DFT-r2SCAN gives the Si-H pair (Si on Ru's site and interstitial H) in Ru (P63/mmc) (96-site supercell, 2.14 Å apart, sharing 4 host neighbours, H beside 5 Ru) a V$_{rel}$(pair) − ΣV_rel(isolated defects) of 0.1 Å3, a max. displacement of a matrix atom of 0.06 Å, a net Bader charge of silicon of 0.42 e, a nearest Si–Ru separation of 2.54 Å, an off-center displacement of Si of 0.15 Å and a net Bader charge of hydrogen of -0.22 e. DFT-r2SCAN predicts that the As-O pair (As on Si's site and O off-centre on a vacant Ni site) in NiSi (No. 62) (MnP-type, 96-site supercell, pair separation 2.89 Å, lattice-site separation 2.39 Å, no common host neighbors, O coordinated by 3 Si) has a V$_{rel}$(pair) − ΣV_rel(isolated defects) of -0.7 Å3, a max. displacement of a matrix atom of 0.32 Å, a net Bader charge of arsenic of -0.10 e, a nearest As–Ni separation of 2.31 Å, an off-center displacement of As of 0.05 Å and a net Bader charge of oxygen of -1.73 e.